DFT results

aqueous cleavage of the Ge-Ge bond of Ge(OGeH<sub>3</sub>)<sub>2</sub>(GeH<sub>3</sub>)-GeH<sub>3</sub> (a cluster model of germanium under its native oxide) by HF<sub>2</sub>⁻, adduct-free direct pathway, 1 M etchant, 3 added explicit waters | ωB97M-V/C-PCM//B3LYP-D4 (remark: this method missed its lab check; in ωB97M-V/SMD it lies below a neighboring minimum, so is no barrier from that side) | ΔG(TS3, H transfer) vs. separated reactants at 25 °C 95.1 kJ/mol
glassy In<sub>2</sub>O<sub>3</sub>, In atom (bonded to 6 O at 2.10 to 2.44 Å), undefected host, quenched structure no. 5 | r²SCAN (remark: such values missed their lab check, which had only other elements; a learned potential made the glass) | ¹¹⁵In quadrupolar coupling constant C_Q 153 MHz | η (EFG) 0.79
dimerized Ge(100) (2×1) with a monolayer of Cl, one on each dimer atom, surface Ge atom (bonded to Cl and 2 Ge, and to O of the adsorbate; 1.0 Å below the adsorbate-free surface's top heavy atom) beside reacted RuO4 (inserted into a surface bond), surface concentration Γ = 0.78 nm⁻² | r2SCAN ΔSCF on r2SCAN+rVV10 geometries (remark: its lab check passed, but had no case like this; a 3p hole stands in for the 3d one; other products may be lower) | Ge 3d5/2 core-level binding energy (CLBE, from the surface's pre-adsorption vacuum level, aligned to one measured peak) 35.80 eV | E<sub>B</sub>(Ge 3d5/2) − E<sub>B</sub>(substrate Ge 3d5/2) 0.56 eV | initial-state contribution to the substrate-referenced germanium 3d5/2 binding-energy shift 0.22 eV | Ge 3d5/2 final-state shift vs. the substrate line 0.34 eV
iridium monosilicide (IrSi) (space group No. 62), Bi substitutional on Ir | optB86b-vdW on r2SCAN geometries (remark: not checked against measurements) | Bi impurity formation energy, referenced to bulk Bi and bulk Ir 3.82 eV
amorphous In-Ga-Zn oxide (In:Ga:Zn = 2:3:1), O atom (bonded to 3 In and 1 Zn; 2.94 Å from the defect) at an O vacancy (charge +2; the missing O was bonded to 2 In, 1 Ga and 1 Zn; nearest metals In at 2.0 Å, Zn at 2.0 Å, In at 2.4 Å, Ga at 2.6 Å and Ga at 3.6 Å) | r²SCAN (remark: such values missed their lab check; a learned potential made the glass) | electric quadrupole coupling constant C_Q of the O-17 nucleus -4.01 MHz | η (EFG) 0.65
glassy Ga<sub>2</sub>O<sub>3</sub>, O atom (of a hydroxyl; neighbours Ga at 2.05 Å (which has 6 O), Ga at 2.12 Å (5 O), Ga at 2.19 Å (5 O); H at 0.979 Å; 0.98 Å from the defect) at interstitial H (charge +1; as a hydroxyl; nearest metals Ga at 2.5 Å, Ga at 2.5 Å, Ga at 2.6 Å, Ga at 2.8 Å and Ga at 2.8 Å) | LAK ΔSCF on r2SCAN geometries (remark: a learned potential made the glass; without the cell's charged background, about 0.2 eV higher per unit of positive charge) | O 1s core-level shift (CLS) from the mean O binding energy in the pristine film 1.29 eV
the gas-phase protolysis RuOF3I + HI → RuOF2I2 + HF | ωB97M-V//ωB97X-D3(BJ) | Eckart tunnelling correction κ for the highest-energy TS at 100 °C 1.5 | Eckart tunnelling correction κ for the highest-energy TS at 200 °C 1.3 | Eckart tunnelling correction κ for the highest-energy TS at 300 °C 1.2 | Eckart tunnelling correction κ for the highest-energy TS at 400 °C 1.1
reaction Ir(MeCp)(cod)* + O* → Ir(cod)* + cyclo[C(CH3)CH(O)CHCHCH]* on Ir(100), cod: 1,5-cyclooctadiene | optB88-vdW//rev-vdW-DF2 (remark: the same calculation in rev-vdW-DF2 missed its lab check; the path may rise further; only an estimate, as no saddle converged; the top lies below the separated reactants or products) | activation energy relative to the separately adsorbed reactants -0.05 eV
Ga<sub>7</sub>AlAs<sub>8</sub> (space group No. 216), C substitutional on Al, ordered alloy | HSE (remark: a charge may not be stable; this method missed its lab check on levels) | spectral width of the emission at T = 300 K (h⁺ capture, initial q = 0) 0.19 eV
indium gallium zinc oxide (ZnInGaO<sub>4</sub>) (space group No. 160), Co substitutional on In, ordered cell, defect charge +1, 1 unpaired e⁻, free-carrier scattering omitted, n<sub>d</sub> = 1e20 cm⁻³, isotropic average | PBEsol (partly with r2SCAN force constants) + T-matrix and Boltzmann transport (remark: the same calculation in r2SCAN missed its lab check on dopants that give free carriers; leaves out scattering by the defect's spin or reorientation; the change in the bonds probably reaches beyond the atoms calculated; the real, disordered material conducts heat much less well; sensitive to a small gap between the defect's levels) | κ<sub>lat</sub> at 300 K with the defects modeled as pure mass disorder 21.9 W/m-K
potassium-substituted perovskite BaTiO<sub>3</sub> with 1 O vacancy, 2 K for Ba per 8 formula units, lowest-energy configuration found, relaxed to zero stress, space group Cm | r2SCAN+rVV10 (remark: not checked against measurements) | largest oxygen shift from the ideal position 0.16 Å
zircon-type ZrSiO<sub>4</sub>, pair made of a P substitutional on Si and an Y substitutional on Zr, charge-state-specific ground-state geometry | HSEsol (remark: the pair may not be bound; not checked against measurements) | lowest principal value of the elastic dipole tensor for q = -2, E<sub>F</sub> = E<sub>VBM</sub> (positive = expansive) 16.4 eV | intermediate principal value of the elastic dipole tensor (positive = expansive) for charge state -2, Fermi level at the VBM 18.2 eV | maximum principal elastic dipole, charge -2, E<sub>F</sub> − E<sub>VBM</sub> = 0 (positive for expansion) 27.0 eV
rhodium silicide (RhSi) (space group No. 62), Mo diffusion by exchange with a vacancy, Rh-site species + V_Rh pair, cell setting with b < a < c | RPBE on r2SCAN geometries (remark: not checked against measurements) | binding energy of the solute–vacancy pair (positive values mean binding) 0.21 eV
Ce-doped wurtzite ZnO with Ce on 2.08% of cation sites and charge-compensating vacancies on 2.08% of cation sites, zero stress, single Zn<sub>46</sub>CeO<sub>48</sub> SQS, homogeneous polarization switching via the nonpolar h-BN-like phase | HSE06 on r2SCAN+rVV10 geometries (remark: not checked against measurements) | polarisation switching barrier 134.5 meV per formula unit
gas-phase dissociation Zr(SiH3)(NMe2)3⁻ → Zr(SiH3)(NMe2)2 + NMe2⁻ | ωB97M-V//ωB97X-D3(BJ) (remark: not checked against measurements) | fragmentation energy at 0 K 3.76 eV
ligand dissociation step (cyclo[C(CHCH<sub>3</sub>)CHCHCHCHCH])Ru(CHD)(ad) → cyclo[C(CHCH<sub>3</sub>)CHCHCHCHCH](ad) + Ru(CHD)(ad) on the (0001) facet of Ru, chd: 1,3-cyclohexadiene | harmonic transition-state theory on rev-vdW-DF2 (remark: this method missed its lab check on barriers; the barrier may be too low, as DFT didn't follow the whole path) | log10(k<sub>rev</sub>/s⁻¹) at 300 °C, per site at unit coverages 5.3